First-principles data

RPBE predicts that a neutral missing Zn atom (v_Zn) in zinc-blende ZnS (32-atom supercell, Zn-rich conditions) (remark: doubtful: it includes the strain energy of another functional's geometry) has a formation energy E_f of 3.68 eV. PBEsol gives a neutral Ti vacancy in Li2TiO3 (Immm) (30-atom cell) an average outward relaxation of the first-neighbor shell around the defect of 0.182 Å and a largest host-atom relaxation distance of 0.293 Å. r²SCAN predicts that a (110)-oriented orthorhombic Al2InN3 surface (Cmc2_1) (4.9 Å slab) has a calculated electronic band gap of 1.32 eV. r²SCAN predicts that monoclinic Mo2S3Se (P2_1/m) (remark: doubtful: it includes the strain energy of another functional's geometry) has a formation energy of -0.92 eV per atom. PBE gives Mg at the In position (Mg_In) in hexagonal AlGaIn2O6 (P-6m2) (25% Mg substitution) a calculated largest spacing between adjacent energy levels near the Fermi level of 1.799 eV and a calculated occupied-unoccupied gap of 0.000 eV. PBE gives a (11-20)-oriented rhombohedral Sc2CSe surface (R3m) (9.5 Å slab) a valence band maximum below the vacuum level of 3.78 eV. LDA predicts that a neutral Sn-on-Ni antisite in Zr2PdNiSn2 (R3m) (24-atom cell, from the pure elements) (remark: doubtful: it includes the strain energy of another functional's geometry) has a formation energy E_f of 3.92 eV. r2SCAN+rVV10 gives a (100)-oriented tetragonal SnSiO4 surface (P-42_1m) (6.7 Å slab) a valence band maximum below the vacuum level of 8.11 eV. HSE06@PBE predicts that a (100)-oriented orthorhombic Al2Ga3P2As3 surface (Imm2) (6.0 Å slab) has a calculated electronic band gap of 1.01 eV. PBEsol predicts that Sn substituting for As in SrAs2O6 (P-31m) (1 in 6) has a calculated largest spacing between adjacent energy levels near the Fermi level of 3.276 eV and a calculated occupied-unoccupied gap of 0.000 eV. PBE+D3(BJ) predicts that rhombohedral Ga2SeS (R3m) has a cell volume per atom of 23.1 A^3/atom. r2SCAN+rVV10 predicts that a (010)-oriented monoclinic CoAs2 surface (11.6 Å slab) (remark: doubtful: it includes the strain energy of another functional's geometry) has a γ_surf of 1.62 J/m2.